CH₃C(N)CH₂O on Cu(111) by rev-vdW-DF2 → shortest bond from adsorbate N to surface Cu 1.94 Å, shortest bond from adsorbate O to surface Cu 1.98 Å, longest C-C bond length within the adsorbate 1.53 Å, C-N bond length within the adsorbate 1.29 Å, C-O bond length within the adsorbate 1.40 Å